| Crystal | Case | Theory | Remark | Quadrupole coupling C_Q of ¹⁷O [MHz] |
|---|---|---|---|---|
| a-InGaZnO4 (low density, 5.24 g/cc) | O atom (bonded to 2 In and 1 Zn; 1.68 Å from the defect) at interstitial H (charge +1; as a hydroxyl; nearest metals Ga at 2.5 Å, Zn at 2.5 Å, Zn at 2.9 Å, In at 3.1 Å and In at 3.4 Å) | HSE06 on r2SCAN geometries | such values missed their lab check; a learned potential made the glass | 1.73 |